First-principles data

beta-gallium oxide, Nb substituting for Ga, octahedral Ga site, charge +1, 1 unpaired electron; r²SCAN + T-matrix (remark: not checked against measurements; the defect's scattering is probably a little low; a charged defect's resonance can depend on the cell's size; leaves out scattering by the defect's spin or reorientation); ν_res, lowest resonant scattering frequency of phonons, sharp or broad, from phase shifts 3.1 THz
zinc-blende GeSi, Au substituting for Si, ordered model, charge +1; PBEsol (partly with r²SCAN force constants) + T-matrix (remark: not checked against measurements; rough, as its electronic state depends on the k-points; the real, disordered material conducts heat much less well; the force constants are rough); ν_res, lowest resonant scattering frequency of phonons, sharp or broad, from phase shifts 1.0 THz
BN in F-43m, H on N's site, charge -2, H relaxed off the site, like an interstitial beside a vacancy; HSE06 (partly with r²SCAN force constants) + T-matrix (remark: not checked against measurements; the defect's scattering is probably a little low; a charged defect's resonance can depend on the cell's size; from a small supercell, whose images affect the defect strongly); ν_res, lowest resonant scattering frequency of phonons, sharp or broad, from phase shifts 13 THz
AlSb in F-43m, S on Sb's site, charge +1; PBEsol (partly with r²SCAN force constants) + T-matrix (remark: not checked against measurements; the defect's scattering is probably a little low; a charged defect's resonance can depend on the cell's size); ν_res, lowest resonant scattering frequency of phonons, sharp or broad, from phase shifts 2.8 THz